First-principles data

crystal & space group & system & theory & remark & mean in-plane stress σ$_{∥}$ (positive = tensile) [GPa] \\
\hline
GeSiC & I-4m2 & +3% biaxial strain in the (001) plane & DFT (r2SCAN) & - & 7.519 \\
Sr$_{2}$CuPd$_{3}$P$_{4}$ & P$\bar{4}$m2 & biaxially strained by -3% in the (001) plane & DFT (r2SCAN) & - & -4.168 \\
FeAlSn & I4mm & +2.25% equibiaxial strain in (001), other strain components zero & LAK & doubtful & -0.282 \\
RbGaHf$_{2}$O$_{6}$ & P4/mmm & biaxially strained by +4.5% in the (110) plane & DFT (r2SCAN) & - & 12.14 \\
BiO$_{2}$ & C2/c & biaxially strained by +3% in the (100) plane & DFT (r2SCAN) & - & 4.940 \\
Y4HfZr3O14 & R-3m & +3% biaxial strain in the (0001) plane, other dimensions held & DFT (r2SCAN) & - & 10.70 \\
HP-clinoenstatite MgSiO$_{3}$ & - & biaxially strained by +2% in the (100) plane & rigid-ion Morse (force field) & - & 3.718 \\
Co$_{2}$FeAl & Fm$\bar{3}$m & biaxially strained by +2.4% in the (110) plane & DFT (r2SCAN) & - & 9.254 \\
Ba1 Ni1 O2 & Cmcm & +2.4% (100) biaxial strain, out-of-plane dimension fixed & DFT (PBEsol) & - & 4.517 \\
Au2In2Sb & P-3m1 & -2% biaxial strain in the (0001) plane & DFT (PBEsol) & - & -0.690 \\
La$_{4}$Pt$_{2}$Pd$_{2}$As$_{3}$P & C2 & +2% equibiaxial strain in (001), other strain components zero & DFT (PBEsol) & - & 5.601 \\
D019 Fe3Ge & P63/mmc & -3.6% biaxial strain in the (0001) plane, other dimensions held & DFT (PBEsol) & - & -17.14 \\
Ti2Co3Al & P4/mmm & -2.25% biaxial strain in the (001) plane & DFT (PBEsol) & - & -3.054 \\
GaAlBi$_{2}$ & Pmm2 & biaxially strained by +3% in the (001) plane & DFT (r2SCAN) & - & 1.843 \\
Ba3SrCu4O8 & Cm & +3% biaxial strain in the (010) plane, other dimensions held & optPBE-vdW & - & 5.055 \\
TiMnFePt & F$\bar{4}$3m & biaxially strained by +1.5% in the (001) plane & DFT (r2SCAN) & doubtful & 2.362 \\